compound	symmetry	case	method	remark	result
ordered In1.5Al0.5O3	#187	neutral O vacancy defect (next to 3 Al), 30-atom supercell, elemental reference states	PBEsol	-	defect formation energy 5.36 eV
Fe3 Mn1 Ni2(110) surface	#99	4.0 Å thin film	HSE06	doubtful: it includes the strain energy of another functional's geometry	γ_surf 1.79 J m-2
ordered AlP0.2As0.4Sb0.4	#160	neutral Cu interstitial, 40 atoms per supercell	LDA	doubtful: the moment doesn't fit the electron count, so bands are partly filled on this k-mesh	net μ_spin per cell 0.532 μ_B; maximum site-projected spin moment 0.047 μ_B
Ru3 W1(100) surface	#139	9.5 Å thin film	r2SCAN	-	γ_surf 3.32 J m-2
Ba1 Ca3 Sr2(110) surface	#123	13.0 Å thin film	r²SCAN+SOC	doubtful	density of states within about 0.2 eV of the Fermi energy 1.325 states/eV per atom
Br2 Cl2 Cu1 Rb2(001) surface	#64	7.1 Å thin film	HSE06	-	ionization potential (IP) 7.23 eV
ordered Ca3Ga0.5Al0.5(100) surface	#139	5.2 Å thin film	MACE-MPA-0 (machine-learned potential)	-	γ_surf 0.48 J m-2
Au8 Ga2 Mg1	#12	-	PBEsol	without LO-TO splitting	highest-frequency Γ mode without LO–TO splitting 258 cm⁻¹
Ba2 Bi5 Ga1	#107	neutral Ba vacancy defect, 32 atoms per supercell	PBEsol	-	density of states within about 0.4 eV of the Fermi energy 0.536 states/eV per atom
Ag14 Co1 Ni1	#65	-	PBEsol	-	mean separation ⟨d⟩ between cobalt and its 12 closest neighbors 2.789 Å
K2CuVS4	Fddd	-	SevenNet-l3i5 (machine-learned potential)	-	formation enthalpy -1.04 eV per atom
Ru3GaAl2	Cmmm	(010) surface, 19.0 Å film	r²SCAN+SOC	-	γ_surf 2.52 J m-2